Calculated properties

| compound | system | method | remark | d$_{min}$(Si–Si) [Å] | maximum bond distance r$_{max}$(Si–Si) [Å] | r(Si-Cl) [Å] |
|---|---|---|---|---|---|---|
| Si(100)-(2×1), with one Cl on each dimer atom | surface Si atom (bonded to 4 Si and Cl; 2.9 Å below the adsorbate-free surface's top heavy atom) beside intact adsorbed imidazole, coverage 0.85 per nm² | r²SCAN+rVV10 | a bond of the surface opens | 2.35 | 2.48 | 2.52 |